Calculated properties

r²SCAN+rVV10 run on non-crystalline SiO₂ with 4.1 surface OH groups per square nanometer, reaction O-H* + Ru(chd)(CO)3 → O-Ru(CO)3(chd·H)* (Ru(chd)(CO)3 = tricarbonyl(1,3-cyclohexadiene)ruthenium) at a full inhibitor layer of acetic acid (bound by AcOH + OH* → C2H3O2* + H2O; 3.4 per nm²), less one molecule per cell,, 1.45 nm² supercell (remark: an unconfirmed saddle; one patch of a glass that a learned potential made; the slab has a lower form) finished: H–C distance between the reacting atoms in the transition state = 1.12 Å, Ru–O distance between the reacting atoms in the transition state = 2.65 Å, O–H distance between the reacting atoms in the transition state = 1.85 Å, Ru–C distance between the reacting atoms in the transition state = 2.61 Å
r²SCAN+rVV10 run on amorphous Si₃N₄ surface with 4.3 NH₂ nm⁻² and 4.3 NH nm⁻², reaction N-H* + Ru(C6H6)(chd) → N-Ru(C6H6)(chd·H)* (Ru(C6H6)(chd) = (benzene)(1,3-cyclohexadiene)ruthenium) at a full inhibitor layer of acetylacetone (enol) (bound by Hacac + NH2* → C5H7O2* + NH3; 3.4 per nm²), less one molecule per cell,, 1.16 nm² supercell (remark: a spectator ligand has slipped on or left its metal; an unconfirmed saddle; one patch of a glass that a learned potential made; the slab has a lower form) finished: H–C distance between the reacting atoms in the transition state = 2.29 Å, Ru–N distance between the reacting atoms in the transition state = 2.20 Å, N–H distance between the reacting atoms in the transition state = 1.50 Å, Ru–C distance between the reacting atoms in the transition state = 2.23 Å
r²SCAN+rVV10 run on amorphous Al2O3 with 7.2 OH per nm², reaction O-H* + GaMe3 → O-GaMe2* + CH4 (GaMe3 = trimethylgallium) at a full inhibitor layer of (dimethylamino)trimethylsilane (bound by SiMe3(NMe2) + H* → SiC3H9* + C2H7N; 2.7 per nm²), 1.11 nm² cell (remark: one patch of a glass that a learned potential made; the slab has a lower form) finished: H–C distance between the reacting atoms in the transition state = 1.32 Å, Ga–O distance between the reacting atoms in the transition state = 2.94 Å, O–H distance between the reacting atoms in the transition state = 1.31 Å, Ga–C distance between the reacting atoms in the transition state = 2.26 Å